[PBEsol] zinc-blende GeSi, Ir_Ge, ordered approximant, zero net defect charge, unpaired electrons: 1 (remark: from a small supercell, whose images affect the defect strongly): shortest Ir–Si interatomic distance = 2.29 Å, radial force constant of the shortest Ir–Si pair = 11.8 eV/Å², 2nd to 4th shortest Ir–Si interatomic distance = 2.30 Å, radial force constant kr between Ir and each of the 2nd to 4th closest neighbouring Si atoms = 10.7 eV/Å²